Computed values

isolated Bi adatom on Cu(111); transition-state theory on RPBE with r2SCAN+rVV10's prefactor (remark: the same calculation in r2SCAN+rVV10 missed its lab check on barriers; only a scale, as the barrier is under 3 kT); rate constant k_hop(25 °C) per path, easiest direction: 2.6e+11 s⁻¹; rate constant k_hop(100 °C) per path, easiest direction: 3.4e+11 s⁻¹; rate constant k_hop(250 °C) per path, easiest direction: 4.6e+11 s⁻¹; rate constant k_hop(400 °C) per path, easiest direction: 5.5e+11 s⁻¹
isolated Ta adatom on Ru(0001); transition-state theory on RPBE with r2SCAN+rVV10's prefactor (remark: the same calculation in r2SCAN+rVV10 missed its lab check on barriers); rate constant k_hop(25 °C) per path, easiest direction: 5700 s⁻¹; rate constant k_hop(100 °C) per path, easiest direction: 300000 s⁻¹; rate constant k_hop(250 °C) per path, easiest direction: 2.7e+07 s⁻¹; rate constant k_hop(400 °C) per path, easiest direction: 3.4e+08 s⁻¹